Computed values

formula  functional  remark  result
TaSi2 on Ge(001)  r2SCAN with HSE06 band edges  -  ΦBn 0.54 eV; ΦBp 0.11 eV
P6/mmm BaAg5(11-21) on P-1 HfZrO4(001) [baddeleyite (001)]  r2SCAN+rVV10  -  shortest nearest-neighbour distance across the interface 2.42 Å; interfacial dipole -0.70 eV
AlN(000-1) with a NbSn2 overlayer  r2SCAN with HSE06 band edges  this method failed its lab check  ΦBn 1.90 eV; ΦBp 3.71 eV
InGaSb2(112) (P-4m2) [zincblende (110)] on top of CdSe(110) (F-43m), coincidence cell 2  hybrid DFT (HSE06)  not checked against measurements  Ev(InGaSb2) - Ev(CdSe) 1.57 eV; Ec(InGaSb2) - Ec(CdSe) 0.29 eV
amorphous Sr0.9Si0.1O0.94N0.1 on monolayer WS2  dielectric-dependent PBE0  a learned potential made the glass; this method failed its lab check  calculated dielectric film band gap (Eg) 2.962 eV
junction between LaScO3 and BaZr0.75Hf0.25O3 on BaSnO3(001)  a dielectric-dependent hybrid + spin-orbit coupling  this method failed a lab check: barrier for electrons  Ec(BaZr0.75Hf0.25O3) - Ec(LaScO3) -1.061 eV
P63/mmc WS2(0001) on P21/c La2Si2O7(011)  r2SCAN+rVV10  -  interfacial work of separation 0.34 J m-2; shortest nearest-neighbour distance across the interface 3.15 Å; interfacial dipole 0.55 eV
Si(111) with an α-FeSi2 overlayer, with Se segregation  r2SCAN with HSE06 band edges  this method failed its lab check  ΦBn 0.48 eV; ΦBp 0.64 eV
MgSe(100) (Fm-3m)/WSe2(0001) (P6_3/mmc) interface  r2SCAN+rVV10  -  interfacial work of separation 0.30 J m-2; shortest nearest-neighbour distance across the interface 3.64 Å; interfacial dipole -0.13 eV
ThNiSn(110) (F-43m)/InGaP2(112) (P-4m2) [zincblende (110)] interface  r2SCAN+rVV10  -  interfacial work of separation 1.71 J m-2; shortest nearest-neighbour distance across the interface 2.32 Å; interfacial dipole -1.24 eV
MoS2(0001) (R3m)/CaSc2O4(100) (Pnma) interface  r2SCAN+rVV10  -  interfacial work of separation 0.45 J m-2; shortest nearest-neighbour distance across the interface 3.00 Å; interfacial dipole 0.40 eV
Pt2Si on c-BN(110)  DFT (r2SCAN)  -  specific interface energy γi 3.75 J m-2
InN(11-20) (P6_3mc)/V2Se9(110) (C2/c) interface  r2SCAN+rVV10  -  interfacial work of separation 1.11 J m-2; shortest nearest-neighbour distance across the interface 1.80 Å; interfacial dipole -0.26 eV
Pnma Sr3SiO(010) on Pna21 MgSiN2(010)  r2SCAN+rVV10  -  interfacial work of separation 1.60 J m-2; shortest nearest-neighbour distance across the interface 1.67 Å; interfacial dipole -0.99 eV
Si(001) with a Sc5Si3 overlayer, with Zr segregation  DFT (r2SCAN)  -  specific interface energy γi 0.59 J m-2
ZrO2 with a largely disordered Hf3Pt metal gate, with 2 O/nm² at the interface  DFT (r2SCAN)  a learned potential made the glass  Φm of the separated electrode 3.620 eV; work of separation W_sep without relaxation 4.674 J m-2